Cd4SeTe3 (space group P3m1), +2% biaxial strain in the (0001) plane by PBE -> εzz (z normal to the (0001) plane) -1.497 %
Ga2NP (space group P3m1), biaxial ε∥ = -4.5%, (0001) plane by PBE -> εzz (z normal to the (0001) plane) 2.207 %
MgZnGe2O6 (space group R3), biaxial ε∥ = +1%, (0001) plane by PBEsol -> εzz (z normal to the (0001) plane) -0.630 %
LaIr3GeSi (space group P6/mmm), biaxial ε∥ = -4.5%, (0001) plane by PBEsol -> εzz (z normal to the (0001) plane) 3.388 %
GeSi13 (space group R3m), biaxial ε∥ = +1.2%, (0001) plane by PBEsol -> εzz (z normal to the (0001) plane) -0.528 %
AuNiSn2 (space group P-6m2), biaxial ε∥ = -2.4%, (0001) plane by PBE -> εzz (z normal to the (0001) plane) 2.573 %
InGaO3 (space group P63/mmc), -1.6% biaxial strain in the (0001) plane by PBE -> εzz (z normal to the (0001) plane) 1.472 %
trigonal Te (space group P3121), +1.5% biaxial strain in the (0001) plane by PBE+D3(BJ) -> εzz (z normal to the (0001) plane) -1.171 %
ZrN (zirconium(III) nitride) (space group P63/mmc), biaxial ε∥ = -1.5%, (0001) plane by PBEsol -> εzz (z normal to the (0001) plane) 0.796 %
In3GaSe3S (space group P3m1), biaxial ε∥ = -2%, (0001) plane by PBE+D3(BJ) -> εzz (z normal to the (0001) plane) 1.183 %
Hf3S2Se3Te (space group P3m1), biaxial ε∥ = -1.2%, (0001) plane by r²SCAN+D3(BJ) -> εzz (z normal to the (0001) plane) 0.592 %
α-titanium aluminium carbide 312, biaxial ε∥ = +1.5%, (0001) plane by PBEsol -> εzz (z normal to the (0001) plane) -0.708 %
AlBN2 (space group P3m1), biaxial ε∥ = +1%, (0001) plane by PBEsol -> εzz (z normal to the (0001) plane) -0.363 %
Fe3Co4Ni2Si3 (space group P-3m1), -1% biaxial strain in the (0001) plane by PBE -> εzz (z normal to the (0001) plane) 0.957 %
Y3Sc3InN7 (space group R3m), +0.75% biaxial strain in the (0001) plane by PBEsol -> εzz (z normal to the (0001) plane) -0.391 %
1T-HfSe2 (space group P-3m1), +2% biaxial strain in the (0001) plane by PBE+D3(BJ) -> εzz (z normal to the (0001) plane) -0.826 %
FeCoNi (space group P3m1), +1.5% biaxial strain in the (0001) plane by PBE -> εzz (z normal to the (0001) plane) -0.999 %
InAlN2 (space group P3m1), biaxial ε∥ = +3%, (0001) plane by PBEsol -> εzz (z normal to the (0001) plane) -2.099 %
In6Sb5N (space group P31m), biaxial ε∥ = -1.2%, (0001) plane by r2SCAN -> εzz (z normal to the (0001) plane) 0.627 %
MgZn4S4Se (space group R3m), biaxial ε∥ = +2.4%, (0001) plane by PBEsol -> εzz (z normal to the (0001) plane) -1.568 %
rhombohedral Sb (space group R-3m), +1% biaxial strain in the (0001) plane by PBEsol -> εzz (z normal to the (0001) plane) -1.022 %
HfTiNbN3 (space group P3m1), biaxial ε∥ = -2.4%, (0001) plane by PBE -> εzz (z normal to the (0001) plane) 2.409 %
VW2NbS8 (space group P3m1), biaxial ε∥ = +0.75%, (0001) plane by PBE+D3(BJ) -> εzz (z normal to the (0001) plane) -0.211 %
Zn5Ge (space group R32), biaxial ε∥ = +2.25%, (0001) plane by PBE -> εzz (z normal to the (0001) plane) -4.599 %